Computed values

Crystal; Space group; Case; Method; Remark; Result
amorphous In2O3; -; O atom (of those within 4 Å) whose 1s level changes most at an O vacancy (charge +2); LAK ΔSCF on r2SCAN geometries; "not checked against measurements; a learned potential made the glass; without the cell's charged background, about 0.2 eV higher per unit of positive charge; some sites aren't minima in HSE06; some sites include a lasting rearrangement of the glass"; "mean shift in O 1s core-electron binding energy (ΔCEBE) across 29 sites, measured from the oxygen average in the defect-free film 0.35 eV; O 1s core-level binding energy shift relative to the O average in the defect-free film (minimum over 29 sites) -0.51 eV; highest O 1s core-level shift among 29 sites, relative to the mean O 1s binding energy of the defect-free film 1.25 eV; O 1s BE shift vs. the defect-free film's O mean (average of the 17 sites with 3 In as bonded neighbors) 0.19 eV; O 1s BE shift vs. the defect-free film's O mean (average of the 11 sites with 4 In as bonded neighbors) 0.58 eV"
SiO2 on polar 4H-SiC surfaces; -; "O atom (bonded to 2 Si at 1.59 to 1.60 Å with an angle of 133°; 3.0 Å from the defect's centre; 1.8 Å into the amorphous SiO2 from the interface at the C face (000-1) of 4H-SiC) at a C dangling bond (backed by three Si) with added F (charge 0; 0.2 Å into the 4H-SiC from the interface at the C face (000-1) of 4H-SiC) in a stack"; HSE06 ΔSCF; "atoms' shifts narrowly missed their lab check; one small model of the interface"; XPS binding-energy shift of O 1s from the same atom's defect-free value -0.21 eV
amorphous InGaO_x (In/Ga = 2/1); -; "O atom (of a hydroxyl; neighbours In at 2.10 Å (which has 6 O), In at 2.12 Å (6 O); H at 0.982 Å; 0.98 Å from the defect) at interstitial H (charge +1; as a hydroxyl; nearest metals In at 2.5 Å, In at 2.5 Å, In at 2.6 Å, In at 2.9 Å and Ga at 3.0 Å)"; r2SCAN ΔSCF; "a learned potential made the glass; without the cell's charged background, about 0.2 eV higher per unit of positive charge"; oxygen 1s core-level binding energy minus its mean value in the film without defects 0.90 eV
amorphous Al2O3 on cubic bixbyite In2O3(001); -; "O atom (bonded to 3 Al at 1.78 to 2.06 Å; 2.2 Å from the defect's centre; 5.4 Å into the amorphous Al2O3 from the other interface) at interstitial H (charge +1; 4.2 Å into the amorphous Al2O3 from the interface) in a stack"; HSE06 ΔSCF; "atoms' shifts narrowly missed their lab check; one small model of the interface; includes a wider rearrangement of the stack; includes this model's interface dipole"; core-level O 1s binding-energy shift (relative to the mean line inside the bixbyite In2O3 without the defect) 1.44 eV
amorphous GaZnO_x (Ga/Zn = 5/1); -; "O atom (of a hydroxyl; neighbours Ga at 1.90 Å (which has 4 O), Ga at 1.91 Å (4 O); H at 0.973 Å; 0.97 Å from the defect) at an O vacancy holding two H (charge +2; as one H on metal and a hydroxyl; the missing O was bonded to 2 Ga and 1 Zn; nearest metals Ga at 1.8 Å, Ga at 2.1 Å, Zn at 2.5 Å, Ga at 2.9 Å and Ga at 3.1 Å)"; LAK ΔSCF on r2SCAN geometries; "a learned potential made the glass; without the cell's charged background, about 0.2 eV higher per unit of positive charge"; oxygen 1s core-level binding energy minus its mean value in the film without defects 2.25 eV
Al2SiO5/GaN(0001) interface; -; "added O atom (bonded to 1 H at 0.96 Å, 1 Ga at 1.89 Å and 1 Al at 1.96 Å; 0.9 Å into the amorphous Al2SiO5 from the interface at the Ga face (0001) of GaN) at a Ga dangling bond (backed by three N) with added OH (charge 0; 0.2 Å into the amorphous Al2SiO5 from the interface at the Ga face (0001) of GaN) in a stack"; PBEsol ΔSCF on HSE06 geometries; "atoms' shifts narrowly missed their lab check; one small model of the interface"; "O 1s binding energy shift relative to the average inside the defect-free amorphous Al2SiO5 -0.02 eV; initial-state term of the O 1s XPS chemical shift, measured from the mean peak position within the amorphous Al2SiO5 layer of the model without the defect 0.32 eV; core-hole screening part of the oxygen 1s XPS peak shift from the mean position inside the defect-free amorphous Al2SiO5 layer -0.34 eV"
a-In–Ga–Zn–O with cation ratio In:Ga:Zn = 1:1:4; -; "O atom (neighbours Ga at 1.94 Å (which has 4 O), Ga at 1.94 Å (4 O), Zn at 2.06 Å (4 O), In at 2.25 Å (5 O); 3.15 Å from the defect) at an O vacancy holding two H (charge 0; as two H on metals; the missing O was bonded to 2 In and 2 Zn; nearest metals In at 2.0 Å, Zn at 2.1 Å, Zn at 2.2 Å, In at 2.9 Å and Ga at 3.1 Å)"; HSE06 ΔSCF on r2SCAN geometries; "not checked against measurements; a learned potential made the glass"; oxygen 1s core-level binding energy minus its mean value in the film without defects 0.63 eV
HfO2-covered Ge(001); -; "O atom (bonded to 1 Ge at 1.73 Å and 1 Hf at 2.00 Å with an angle of 171°; 3.7 Å from the defect's centre; 0.8 Å into the amorphous HfO2 from the interface) at a Ge dangling bond (backed by three Ge) (charge -1; 0.2 Å into the Ge from the interface) in a stack"; r2SCAN ΔSCF on HSE06 geometries; "atoms' shifts narrowly missed their lab check; one small model of the interface"; O 1s binding energy shift relative to the average inside the defect-free amorphous HfO2 -0.47 eV
amorphous HfO2 on amorphous In3GaZn2O8; -; "O atom (bonded to 3 Ga at 1.87 to 2.00 Å and 1 Zn at 2.29 Å; 2.5 Å from the defect's centre; 4.9 Å into the amorphous In3GaZn2O8 from the interface) at an O vacancy with added F (charge +1; 2.8 Å into the amorphous In3GaZn2O8 from the interface) in a stack"; HSE06 ΔSCF; "atoms' shifts narrowly missed their lab check; one small model of the interface"; XPS binding-energy shift of O 1s from the same atom's defect-free value 0.74 eV
Mo(110)-(2×1) with 0.5 ML of O in threefold hollow sites; -; "O atom (in C4H10O3P; bonded to P, and to Mo of the surface; accepting an H bond from O) of reacted BuPO3H2 (split into C4H10O3P (on Mo) and H (on O)), coverage 0.55 per nm²"; RPBE ΔSCF on r2SCAN+rVV10 geometries; "not checked against measurements; other products may be lower"; core-level O 1s binding-energy shift (relative to O bonded to P in gaseous BuPO3H2, after adding the adsorbate-free surface's work function) -0.23 eV
monoclinic HfO2; -; niobium–oxygen defect pair (Nb_Hf–O_i), charge -1, atom: O with 1 Nb at 2.00 Å, 2 Hf at 2.17 to 2.23 Å and 5 O at 2.28 to 2.57 Å, part of the defect; r2SCAN ΔSCF; such values missed their lab check; "ΔEB(O 1s) relative to the perfect-crystal O site average -0.96 eV; initial-state contribution to the O 1s core-level shift relative to the average over O sites in the perfect crystal -0.55 eV; core-hole screening component of the O 1s XPS chemical shift with respect to the mean over oxygen sites in the defect-free crystal -0.41 eV"
amorphous Ga-Zn oxide (Ga:Zn = 1:5); -; "O atom (neighbours Zn at 1.78 Å (which has 3 O), Zn at 1.91 Å (4 O), Zn at 1.91 Å (4 O); 3.05 Å from the defect) at an O vacancy holding one H (charge +1; as H on metal; the missing O was bonded to 1 Ga and 2 Zn; nearest metals Ga at 1.8 Å, Zn at 1.9 Å, Zn at 2.4 Å, Zn at 3.3 Å and Zn at 3.6 Å)"; HSE06 ΔSCF on r2SCAN geometries; "not checked against measurements; a learned potential made the glass; without the cell's charged background, about 0.2 eV higher per unit of positive charge"; oxygen 1s core-level binding energy minus its mean value in the film without defects -0.28 eV
a-In–Ga–Zn–O with cation ratio In:Ga:Zn = 2:1:2; -; "O atom (of a hydroxyl; neighbours Ga at 1.99 Å (which has 4 O), In at 2.25 Å (5 O), In at 2.30 Å (6 O); H at 1.025 Å; 1.02 Å from the defect) at interstitial H (charge -1; as a hydroxyl; nearest metals In at 2.6 Å, In at 2.7 Å, Ga at 2.7 Å, In at 2.8 Å and In at 3.0 Å)"; LAK ΔSCF on r2SCAN geometries; "a learned potential made the glass; it may ionize in a larger cell; metals trap two of the electrons, and in HSE06 such forms are almost never as stable as charge +1; includes a lasting rearrangement of the glass; without the cell's charged background, about 0.2 eV higher per unit of positive charge"; oxygen 1s core-level binding energy minus its mean value in the film without defects 1.31 eV
monoclinic ZrO2; #14; chlorine dopant on an oxygen site, charge +3, on the O site with 3 Zr at 2.05 to 2.16 Å, atom: O with 1 Cl at 1.80 Å and 3 Zr at 2.21 to 2.39 Å, 1.8 Å from the defect; r2SCAN ΔSCF; "such values missed their lab check; metastable, as the same atoms form a lower defect"; "ΔEB(O 1s) relative to the same site in the perfect lattice 2.04 eV; ΔEB(O 1s) relative to the perfect-crystal O site average 1.82 eV; initial-state O 1s binding-energy shift with respect to the corresponding site in the pristine crystal 2.58 eV; final-state contribution to the O 1s core-level shift relative to the same site in the perfect crystal -0.54 eV"
β-Ga2O3; -; platinum dopant on a gallium site, charge -1, on the Ga site with 6 O at 1.94 to 2.07 Å, atom: O with 3 Ga at 1.88 to 2.08 Å and 1 Pt at 2.07 Å, 2.1 Å from the defect; PBEsol ΔSCF on r2SCAN geometries; such values missed their lab check; "ΔEB(O 1s) relative to the same site in the perfect lattice 0.02 eV; ΔEB(O 1s) relative to the perfect-crystal O site average 0.14 eV"
a-In–Ga–Zn–O with cation ratio In:Ga:Zn = 3:1:1; -; "O atom (neighbours Ga at 1.80 Å (which has 4 O), In at 2.04 Å (5 O), In at 2.32 Å (6 O); 3.34 Å from the defect) at an O vacancy holding one H (charge -1; as H on metal; the missing O was bonded to 2 In and 2 Zn; nearest metals Zn at 1.7 Å, In at 2.2 Å, Zn at 2.3 Å, In at 2.6 Å and Zn at 3.7 Å)"; r2SCAN ΔSCF; "not checked against measurements; a learned potential made the glass; it may ionize in a larger cell; metals trap two of the electrons, and in HSE06 such forms are almost never as stable as charge +1; without the cell's charged background, about 0.2 eV higher per unit of positive charge"; oxygen 1s core-level binding energy minus its mean value in the film without defects -0.15 eV